Simulation summary

At the HSE06 level, BaCu$_2$Ga [R$\bar{3}$m] (r2SCAN structure) shows an areal ballistic conductance for transport normal to the (0001) plane of 0.193 ×10¹⁵ S/m², an areal ballistic conductance for transport normal to the (10$\bar{1}$0) plane of 0.626 ×10¹⁵ S/m², an areal ballistic conductance for transport normal to the (11$\bar{2}$0) plane of 0.608 ×10¹⁵ S/m² and an areal ballistic conductance for transport normal to the (10$\bar{1}$1) plane of 0.616 ×10¹⁵ S/m².
According to B3LYP-D4/C-PCM with 12 explicit outer waters, [Hg(NH$_3$)$_6$]²⁺ dissolved in water (octahedral, singlet) has an average Hg–NH3 bond length of 2.472 Å, a total number of HBs donated to the outer solvating waters of 5 and a number of hydrogen bonds accepted from outer-sphere water molecules of 0.00.
At the LAK on r2SCAN geometries level, an O atom (bonded to 3 Ga; to 3 Ga and 1 Zn without the defect; 1.96 Å from the defect) at an O vacancy (charge +2; the missing O was bonded to 1 In, 1 Ga and 1 Zn; nearest metals Zn at 2.0 Å, Ga at 2.3 Å, In at 2.5 Å, Ga at 3.1 Å and Ga at 3.3 Å) in non-crystalline InGaZnO$_4$ (remark: such values missed their lab check; a learned potential made the glass) shows a ¹⁷O NMR quadrupolar coupling parameter C_Q of 3.32 MHz.
According to HISS, the As_2O≡Ga• defect near the interface of Al$_2$O$_3$ on cation-ended In$_{0.5}$Ga$_{0.5}$As(001) (0.5 Å into the In0.5Ga0.5As from interface 2, the lower cation-terminated (001) face of In0.5Ga0.5As against Al2O3, total charge 0, reaction: Ga• + H2 → Ga-H + H) (remark: one path at one site in one model; the released atom ends up bonded, not free; not checked against measurements) has an energy of the transition state with respect to the neutral dangling bond plus free H$_2$ of 1.09 eV, an energy change from the isolated neutral dangling bond and gaseous H$_2$ to the final state of 0.94 eV and a ΔE(∞), reactants and products each at infinite separation of 1.38 eV.
At the ωB97M-V//ωB97X-D3(BJ) level, the gas-phase dissociative ionization e⁻ + RuF(CO)2 → Ru(CO)2⁺ + F + 2 e⁻ (remark: not checked against measurements) shows a thermochemical threshold E$_{th}$(0 K) of 12.07 eV.
According to B2GP-PLYP-D3(BJ)//ωB97X-D3(BJ), the gas-phase dissociative ionization e⁻ + PhPO3H2 → C6H6O3P⁺ (SMILES [O]P(=O)(O)c1ccccc1) + H + 2 e⁻ (parent molecule: phenylphosphonic acid) (remark: not checked against measurements; a ground state's spin is unsure) has a thermochemical threshold E$_{th}$(0 K) of 14.35 eV.
At the HSE06 ΔSCF on r2SCAN+rVV10 geometries level, a C atom (in C2H5Zn; bonded to 2 H, C and Zn) of the adsorbed product of the step O-H* + ZnEt2 → O-ZnEt* + C2H6 on hydroxylated anatase TiO2(001), with 4.7 terminal OH per nm² (coverage 0.78 per nm²) (remark: not checked against measurements; the real surface's full reconstruction is left out; the product may have lower forms) shows a core-level C 1s binding-energy shift (relative to C bonded to 2 H, C and Zn in gaseous ZnEt2) of -0.59 eV.
At the LAK on r2SCAN geometries level, an O atom (neighbours In at 2.03 Å (which has 5 O), In at 2.19 Å (6 O), In at 2.21 Å (6 O), In at 2.22 Å (5 O); 2.58 Å from the defect) at an O vacancy (charge +2; the missing O was bonded to 4 In; nearest metals In at 1.9 Å, In at 2.3 Å, In at 2.6 Å, In at 2.8 Å and In at 3.0 Å) in non-crystalline In$_2$O$_3$ (remark: such values missed their lab check; a learned potential made the glass) shows a ¹⁷O NMR quadrupolar coupling parameter C_Q of 1.99 MHz and an EFG asymmetry parameter η of 0.44.
At the DD-r2SCAN level, a substitutional Ru impurity at the Zn site (Ru$_\text{Zn}$) in zincite (ZnO) (in its lowest form at each charge) (remark: not checked against measurements) shows a relaxation volume in charge state +2 with the Fermi level at the valence band maximum of 9.6 Å³, a defect relaxation volume in charge state +2 at E$_F$ = E$_{CBM}$ of 14.5 Å³, a slope of defect formation energy vs. (001) biaxial tensile strain, charge state +2, Fermi level at VBM of -173 meV/% and a slope of defect formation energy vs. tensile strain, uniaxial stress along [100], charge +2, Fermi level at the valence band edge of -47 meV/%.
At the RPBE level, hexagonal Ti$_5$Si$_3$ (remark: not checked against measurements) shows a product of bulk resistivity and electron mean free path for current along a, with constant mean free path of 27.1 ×10⁻¹⁶ Ω m², a ρλ along the c axis at constant λ of 16.6 ×10⁻¹⁶ Ω m² and an orientation-averaged ρ₀λ figure of merit in the constant-mean-free-path approximation of 22.4 ×10⁻¹⁶ Ω m².
At the r2SCAN+rVV10 level, a free-standing rhombohedral (R3) HfO$_2$(111) slab with 4 cation layers (indexed on a 5.1 × 5.1 × 5.1 Å cell, bare, faces named by its polarization as cut) (remark: this method missed its lab check; the film left that phase as it relaxed, and what it became depends on the search) shows an expansion (+) or contraction (−) of the 1–2 cation layer spacing relative to bulk (numbering starts at the face the polarization points toward) of -1.4 %, an expansion (+) or contraction (−) of the 2–3 cation layer spacing relative to bulk (numbering starts at the face the polarization points toward) of -1.0 % and an expansion (+) or contraction (−) of the 3–4 cation layer spacing relative to bulk (numbering starts at the face the polarization points toward) of -1.5 %.
According to RPBE on rescaled r2SCAN geometries, a free-standing 3.1 nm thick (100) film of CoSi2 [Fm-3m] (23 atomic layers, both faces Si-terminated, 300 K, current along [011]) (remark: not checked against measurements) has a ballistic electrical conductance per unit width with a rigid -0.2 eV shift of the Fermi level of 35.2 G₀/nm, a ballistic electrical conductance per unit width with a rigid -0.1 eV shift of the Fermi level of 32.7 G₀/nm, a ballistic electrical conductance per unit width with a rigid +0.1 eV shift of the Fermi level of 29.3 G₀/nm and a ballistic electrical conductance per unit width with a rigid +0.2 eV shift of the Fermi level of 26.3 G₀/nm.
At the r2SCAN+rVV10 on rev-vdW-DF2 geometries level, an ordered monolayer of the aminosilane C15H35NSi (O-H* + R-SiMe2(NMe2) → O-SiMe2R* + HNMe2, R = undecyl) on SiO$_2$(0001) (α-quartz, 9.7 geminal SiOH/nm²) (2.44 molecules per nm², 2 per cell) (remark: this kind of calculation missed its lab check; such changes were mostly too negative) shows a work function change upon coating (vacuum level shift, no band bending) of -0.65 eV.
According to r2SCAN, a single Li interstitial in H-free a-SiOC containing 9% C (Fermi level at mid-gap) (remark: not checked against measurements; the glass is a bond-switching model) has an energetically favoured charge state of 1 e.
At the DD-r2SCAN level, a Sc interstitial defect (Sc$_\text{i}$) in diamond cubic Si (net spin 1 μB at charge +2 and 2 μB at charge +1) (remark: the spin is unsure) shows a ΔQ in the one-dimensional configuration coordinate diagram (+2/+1) of 0.86 amu^½ Å and a largest atom displacement on changing charge state, +2/+1 of 0.06 Å.
According to PBEsol, the step along [1-10] on the (110) surface of RuAl [Pm-3m] (unreconstructed, one layer high, from the vicinal (4 4 -1) surface with terraces 11.9 Å wide, second lowest-energy edge termination in PBEsol at midway chemical potentials, whose least coordinated atom is Ru with 7 neighbours, with 0.5 fewer Al atoms per period than the crystal and its terraces would have) (remark: rough, as it depends on the slab's thickness; such dipoles came out smaller than the few measured ones) has a step-induced dipole moment μ per edge repeat (μ > 0 lowers the work function) of -0.007 D.
At the r2SCAN+rVV10 level, the reaction [C6H5S]* + MoO2Cl2 → Cl* + [C6H5S]MoO2Cl at a full inhibitor layer of benzenethiol (bound by PhSH + NH2* → C6H5S* + NH3; 3.4 per nm²) on amorphous Si$_3$N$_4$ with 4.3×10¹⁴ cm⁻² NH$_2$ and 4.3×10¹⁴ cm⁻² NH (1.16 nm² cell) (remark: one patch of a glass that a learned potential made; the slab has a lower form) shows a Bader partial charge on the reacting Si atom in the transition-state structure of 3.00 e, a Bader partial charge on the reacting S atom in the transition-state structure of -0.48 e, a Bader partial charge on the reacting Mo atom in the transition-state structure of 2.40 e and a Bader partial charge on the reacting Cl atom in the transition-state structure of -0.61 e.
According to LAK on r2SCAN geometries, a Zn atom (bonded to 5 O; 3.02 Å from the defect) at interstitial H (charge -1; as H on metal; nearest metals In at 1.8 Å, Zn at 1.8 Å, In at 2.8 Å, Zn at 2.8 Å and Zn at 3.0 Å) in amorphous In-Ga-Zn oxide (In:Ga:Zn = 3:1:2) (remark: such values missed their lab check; a learned potential made the glass; usually not the lowest form at this charge; includes a lasting rearrangement of the glass) has an electric quadrupole interaction constant C_Q(⁶⁷Zn) of 28.8 MHz.
According to RPBE//rev-vdW-DF2, the IrCl(CO)$_3$ + AlH$_2$ → Ir(CO)$_3$ + AlH$_2$Cl reaction with all species adsorbed on Al/Ir-terminated IrAl(110) (remark: a bond is so stretched that an adsorbate may be little more than its pieces; the barrier may be far too high, as the path may not begin at the reactant's lowest pose; only an estimate, as no saddle converged) has a barrier height from the separately adsorbed reactants of 0.80 eV.
At the r2SCAN level, a Zn atom (bonded to 4 O; 3.61 Å from the defect) at an O vacancy (charge +2; the missing O was bonded to 4 Zn; nearest metals Zn at 1.7 Å, Zn at 2.1 Å, Zn at 2.9 Å, Zn at 2.9 Å and Zn at 3.0 Å) in amorphous ternary oxide containing indium and zinc in a mole ratio of 1 to 5 (remark: not checked against measurements; a learned potential made the glass; without the cell's charged background, about 0.2 eV higher per unit of positive charge; with the core hole its sign may differ) shows an initial-state contribution to the Zn 1s binding energy shift from the average over Zn atoms in the defect-free film of -0.22 eV and a defect-induced initial-state shift in the Zn 1s binding energy of the same atom of 0.20 eV.
At the r2SCAN+rVV10 level, GaN (wurtzite), Zn content 8.33% and Ti content 8.33% of cation sites (stress-free, one quasi-random Ga40Zn4Ti4N48 cell) shows a unit-cell volume per cation site of 22.88 Å³, an axial ratio c/a of 1.619 and a mean internal coordinate u of 0.3781.
According to PBE0-D3(BJ), gaseous HfCp(NEt2)3 has a shortest centre–ligand Hf–C bond length of 2.518 Å, an upper end of the range of central Hf to ligand C distances of 2.557 Å, a shortest centre–ligand Hf–N bond length of 2.041 Å, an upper end of the range of central Hf to ligand N distances of 2.058 Å, an intrinsic atomic orbital charge on the central Hf of 1.33 e and a q(Hf) of the central atom from Bader analysis of 2.38 e.
At the B2GP-PLYP-D3(BJ)//ωB97X-D3(BJ) level, the gas-phase dissociative ionization e⁻ + AcOEt → OAc⁺ (rearranged) + C2H5 + 2 e⁻ (parent molecule: ethyl acetate) (remark: this method's mean absolute error is over its lab check's limit) shows a thermochemical threshold E$_{th}$(0 K) of 11.29 eV.
At the r2SCAN+rVV10 level, 3-hexyne adsorbed on hydroxylated monoclinic ZrO2(-111), with 4.5 bridging OH per nm² (coverage 0.75 per nm², intact) shows a total Bader charge summed over the adsorbate atoms, net of nuclear charge of 0.01 e and a vacuum-level change caused by the adsorbate of -0.22 eV.
At the G0W0 from r2SCAN + r2SCAN relaxation energies level, a substitutional S impurity at the C site (S$_\text{C}$) in B$_4$C [Cm] (on the 2a site with 6 B neighbours at a mean 1.74 Å) (remark: the host's gap may be too narrow; not converged with the cell's size; not checked against measurements) shows a (2+/0) thermodynamic transition level above the valence band edge of 1.86 eV, a (0/-) thermodynamic transition level above the valence band edge of 3.12 eV and a (-/2-) thermodynamic transition level above the valence band edge of 3.38 eV.
According to harmonic transition-state theory on RPBE//rev-vdW-DF2, the reaction Co(acac)* + O* → Co(CH3C(O)CHC(CH2)O)* + OH* on Co(0001) (acac: acetylacetonate) (remark: the barrier may be too low, as DFT didn't follow the whole path) has a log10 of the forward rate constant in s⁻¹ at 200 °C, per site at unit coverages of 3.5, a log10 of the forward rate constant in s⁻¹ at 300 °C, per site at unit coverages of 5.1, a log10 of the forward rate constant in s⁻¹ at 400 °C, per site at unit coverages of 6.2 and a log10 of the reverse rate constant in s⁻¹ at 300 °C, per site at unit coverages of 6.3.
According to PBEsol on rescaled r2SCAN geometries, the Si-C pair (Si on Cu's site and interstitial C) in Cu [Fm-3m] (108-site supercell) (remark: not checked against measurements) has a binding energy of the lowest-energy configuration found (positive = attractive) of 0.066 eV.
At the rev-vdW-DF2//r2SCAN+rVV10 level, the reaction O-H* + Ru(tmm)(CO)3 → O-Ru(CO)3(tmm·H)* (Ru(tmm)(CO)3 = tricarbonyl(trimethylenemethane)ruthenium) at a full inhibitor layer of butanethiol (bound by BuSH + OH* → C4H9S* + H2O; 3.1 per nm²), less one molecule per cell, on amorphous Ta$_2$O$_5$ with 4.7 OH per 100 Å² of surface (1.27 nm² cell) (remark: not checked against measurements; one patch of a glass that a learned potential made; the slab has a lower form) shows an energy change of reaction from isolated reactants to adsorbed products of -0.74 eV.
According to HSE06 (relaxed in HSE06), an O vacancy holding one H in amorphous In-Ga-Zn oxide (In:Ga:Zn = 2:1:1) (mean over sites, Fermi level at the conduction band minimum, against ½O2 and ½H2) (remark: a learned potential made the glass; not checked against measurements; some of its traps are shallow in r2SCAN, and may ionise in a larger cell) has a defect formation energy E^f[X^q] for q = -1 of 4.75 eV.
According to PBE0-D3(BJ)/SMD//B3LYP-D4, the aqueous cleavage of the Ge-Si bond of GeH-Si at a corner of a ten-atom cage cut from silicon and capped with H, as on a (111) face, with Si elsewhere (a cluster model of SiGe) by F⁻ (3 further explicit waters, etchant at 1 mol/L, an alternative to the lowest path found, direct path with no adduct) (remark: this method missed its lab check; rough, as a constrained structure stands in for a saddle; ωB97M-V's barriers for Ge and SiGe are far above those from measured etch rates) has a Gibbs energy of activation at 25 °C taken as the largest increase from the reactants or any preceding minimum of 177.6 kJ/mol.
According to rev-vdW-DF2//r2SCAN+rVV10, the etch step (*Ge)2(*SiH)GeF + HF(g) + H2O(g) → (*Ge)2GeF2 + *SiH2 + H2O(g) (HF breaking the Ge-Si dimer bond, with H2O as the proton's relay) on 2×1-reconstructed Si$_{0.5}$Ge$_{0.5}$(100) surface, one H per dimer atom (1.22 nm² cell) (remark: not checked against measurements; one random arrangement of the alloy) has a ΔE$_{co}$-ads of the two molecules prior to reaction (negative means binding) of -0.91 eV, an E$_{rxn}$, isolated reactants to isolated products of -0.69 eV, an energy of the adsorbed products relative to the separated reactants, before desorption of -0.96 eV and a desorption energy of the volatile product of 0.27 eV.
According to transition-state theory on r2SCAN+rVV10, one CH4 molecule in glassy Si$_4$O$_5$N$_2$ (at one cell's bottleneck, in a ring of 8 Si, 3 N and 5 O atoms, centred 1.9 Å from the nearest atom of the undisturbed glass, closest contact H to O 2.10 Å) (remark: not checked against measurements; a learned potential made the glass; uncertain by an order of magnitude or more; a real film may be far more permeable) has a common logarithm of that cell's permeation coefficient in mol/(m s Pa) for a dilute gas at 25 °C of -44.8, a common logarithm of that cell's permeation coefficient in mol/(m s Pa) for a dilute gas at 200 °C of -33.9, a common logarithm of that cell's permeation coefficient in mol/(m s Pa) for a dilute gas at 400 °C of -28.4 and a common logarithm of that cell's permeation coefficient in mol/(m s Pa) for a dilute gas at 900 °C of -22.6.